First-principles data

| Crystal | System | Method | Remark | Shift of the top interface's electron barrier from the unmodified interface's [eV] |
|---|---|---|---|---|
| shorted metal-ferroelectric-metal structure of Pca2_1 Hf0.5Zr0.5O2(001) with Mo(110) as top and bottom electrodes | 8 cation planes thick, ordered alloy, bcc Mo strained to fit the film, abrupt single-domain model, polarization counted from cubic fluorite, with Al in place of the metal of the electrode's first plane at its top interface, polarized away from the top interface | LDA on r²SCAN+rVV10 geometries | not checked against measurements; an electrode reconstructed | -0.31 |